Computed values

r2SCAN+rVV10 run on SiMe4 adsorbed on dried amorphous SiO2, with strained, exposed Si and 1.4 free OH per nm², molecularly adsorbed at 0.69 per nm² (remark: one small patch, and a learned potential made the glass; the surface is metastable, as it has a lower form) finished: deformation energy of the surface = 0.01 eV, adsorbate distortion energy = 0.02 eV, adsorbate-slab interaction energy, excluding deformation energies = -0.50 eV, dispersion component of the adsorption energy from the nonlocal correlation functional = -0.40 eV
r2SCAN+rVV10 run on Al(OEt)3 adsorbed on hydroxylated α-Al2O3(0001), with 15.3 bridging OH per nm², molecularly adsorbed at 0.73 per nm² finished: deformation energy of the surface = 0.60 eV, adsorbate distortion energy = 1.13 eV, adsorbate-slab interaction energy, excluding deformation energies = -4.63 eV, dispersion component of the adsorption energy from the nonlocal correlation functional = -0.64 eV
r2SCAN+rVV10 run on thiophene adsorbed on Si(100)-(2×1), with one Cl on each dimer atom, coverage 0.85 per nm², intact finished: deformation energy of the surface = 0.00 eV, adsorbate distortion energy = 0.00 eV, adsorbate-slab interaction energy, excluding deformation energies = -0.28 eV, dispersion component of the adsorption energy from the nonlocal correlation functional = -0.19 eV